Computed values

With PBEsol, we obtain for TaZr2TiSe8 in C2/m (biaxial ε_∥ = +1.5%, (100) plane) (remark: doubtful: the average over energy may be far from the value at the Fermi level itself, and can even change the other way) a density of states within about 0.4 eV of the Fermi level of 0.362 states/eV per atom.

With SevenNet-0+D3(BJ) (machine-learned potential), we obtain for Nb4Cu2O11 in C2/m (remark: without LO-TO splitting) a highest zone-center phonon of 844 cm-1.

Calculations on Bi2Cu3 in P-3m1 with PBE yield a density of 9.170 g/cm³, a mean distance to the nearest neighbour of 2.585 Å, a lattice constant a of 4.079 Å, a lattice constant c of 7.648 Å and a mean distance from the Cu site to its first shell of neighbours of 2.726 Å.

With HSE06@PBE, we obtain for LuRbSe2 in R-3m (applied [11-20]–[1-100] shear of +2.25%) a calculated smallest direct gap of 3.372 eV.

With PBE, we obtain for a sheet of BiSbIBr5 (ε_biax = +2.25% in plane) an energy relative to the unstrained cell of 2.845 meV/atom and a mean in-plane stress, positive in tension of 0.356 N/m.

Calculations on Sn2MgO5 in Cmcm with PBEsol yield a calculated smallest direct gap of 2.041 eV.

With r2SCAN, we obtain for SnSi11 in C222 (+0.75% biaxial strain in the (001) plane) a lattice constant a of 2.737 Å, a lattice constant b of 6.909 Å, a lattice constant c of 20.90 Å, a density of 3.594 g/cm³, a mean distance to the nearest neighbour of 2.501 Å and a shortest distance from Sn to its first shell of neighbours of 2.737 Å.

Calculations on Ca2HfZrS6 in R3 with mBJ yield a calculated smallest direct gap of 2.318 eV.